rev-vdW-DF2 run on HfZrBrCl5 (Cm) finished: mean separation ⟨d⟩ between chlorine and its 2 closest neighbors = 2.535 Å, mean separation ⟨d⟩ between bromine and its 2 closest neighbors = 2.673 Å
r2SCAN+D3(BJ) run on Be2BrCl3 (Cm) finished: mean separation ⟨d⟩ between chlorine and its 2 closest neighbors = 2.026 Å, mean separation ⟨d⟩ between bromine and its 2 closest neighbors = 2.189 Å